According to HSE06 on r2SCAN geometries, an In atom (neighbours O at 2.06, 2.09, 2.18, 2.20 and 2.23 Å; nearest metal Zn at 2.95 Å; 6.76 Å from the defect) at an O vacancy holding one H (charge 0; as H on metal; the missing O was bonded to 1 In, 1 Ga and 1 Zn; nearest metals In at 1.7 Å, Zn at 2.2 Å, Zn at 3.2 Å, In at 3.4 Å and Ga at 3.4 Å) in low-density a-InGaZnO4 (ρ = 4.75 g/cm³) (remark: a learned potential made the glass; this form is never the stable one in HSE06) has a s-orbital spin population in the atom's PAW sphere of 0.001 electrons, a p component of the local spin magnetization in the PAW sphere of 0.000 electrons and an atomic d spin population ρd within the PAW radius of 0.000 electrons.
At the HSE06 on r2SCAN geometries level, an O atom (neighbours In at 2.12 Å (which has 6 O), In at 2.14 Å (3 O), Zn at 2.15 Å (4 O), In at 2.20 Å (5 O); 2.47 Å from the defect) at an O vacancy holding one H (charge 0; as H on metal; the missing O was bonded to 3 In; nearest metals In at 2.0 Å, In at 2.0 Å, In at 2.7 Å, In at 3.4 Å and In at 3.5 Å) in amorphous indium-zinc oxide (2:1 In:Zn) (remark: a learned potential made the glass; it may ionize in a larger cell; this form is never the stable one in HSE06) shows a s-orbital spin population in the atom's PAW sphere of 0.004 electrons and a p component of the local spin magnetization in the PAW sphere of 0.037 electrons.